Simulation summary

When vanadium ditelluride (P63mc, no. 186) (at 2 GPa) is calculated with rev-vdW-DF2 (remark: doubtful), the magnetic moment is 0.21 μB/atom.